Calculated properties

Al2Au in Fm-3m, vacant Au site (Vac_{Au}) by r2SCAN (remark: not checked against measurements) → migration volume 5.4 Å³, Vineyard attempt frequency 5.1 THz, magnitude of the saddle's imaginary frequency 2.5 THz
LaSi2 in I41/amd, La on Si's site paired with one Si vacancy by r2SCAN (remark: not checked against measurements; uses lower magnetic states in which it wasn't relaxed) → migration volume (along c) 10.3 Å³, Vineyard attempt frequency (along c) 86 THz, magnitude of the saddle's imaginary frequency (along c) 2.9 THz
Al8Mo3 in C2/m, native Al interstitial (Al_{i}), unit cell angle β = 101° by r2SCAN (remark: not checked against measurements) → migration volume (along b) 0.9 Å³, Vineyard attempt frequency (along b) 1.3 THz, magnitude of the saddle's imaginary frequency (along b) 1.5 THz
AlRh in Pm-3m, Rh on Al's site paired with one Al vacancy by r2SCAN (remark: not checked against measurements) → migration volume 6.6 Å³, Vineyard attempt frequency 1.6 THz, magnitude of the saddle's imaginary frequency 5.5 THz
Al3Ni in Pnma, Ni on Al's site paired with one Al vacancy by r2SCAN (remark: not checked against measurements; its lowest form is Ni vacancy plus 2 × Ni on Al's site; a lower path may exist) → migration volume (along b) 5.7 Å³, Vineyard attempt frequency (along b) 9.8 THz, magnitude of the saddle's imaginary frequency (along b) 3.4 THz
NbSi2 in P6_222, Nb-Si divacancy by r2SCAN (remark: not checked against measurements; a lower path may exist) → migration volume (in the basal plane) -2.7 Å³, Vineyard attempt frequency (in the basal plane) 290 THz, magnitude of the saddle's imaginary frequency (in the basal plane) 3.4 THz
RuSi in Pm-3m, vacant Si site (Vac_{Si}) by r2SCAN (remark: not checked against measurements) → migration volume 6.7 Å³, Vineyard attempt frequency 0.98 THz, magnitude of the saddle's imaginary frequency 5.4 THz
Al3Ta in I4/mmm, Al-Ta divacancy, D0_22 structure by r2SCAN (remark: not checked against measurements; a lower path may exist) → migration volume (along c) 3.5 Å³, Vineyard attempt frequency (along c) 160 THz, magnitude of the saddle's imaginary frequency (along c) 2.1 THz
HfSi2 in Cmcm, interstitial Hf by r2SCAN (remark: not checked against measurements; its lowest form is Hf on Si's site plus Si interstitial; a lower path may exist) → migration volume (along a) -2.5 Å³, Vineyard attempt frequency (along a) 49 THz, magnitude of the saddle's imaginary frequency (along a) 1.5 THz
Al3Zr4 in P6/mmm, native Zr interstitial (Zr_{i}) by r2SCAN (remark: not checked against measurements; its lowest form is Zr on Al's site plus Al interstitial; a lower path may exist) → migration volume (along c) 1.3 Å³, Vineyard attempt frequency (along c) 15 THz, magnitude of the saddle's imaginary frequency (along c) 2.0 THz
PdSi in Pnma, Pd on Si's site paired with one Si vacancy by r2SCAN (remark: not checked against measurements) → migration volume (along b) -1.3 Å³, Vineyard attempt frequency (along b) 180 THz, magnitude of the saddle's imaginary frequency (along b) 1.4 THz
LuSi in Cmcm, Lu-Si divacancy by r2SCAN (remark: not checked against measurements) → migration volume (along c) -2.7 Å³, Vineyard attempt frequency (along c) 88 THz, magnitude of the saddle's imaginary frequency (along c) 4.7 THz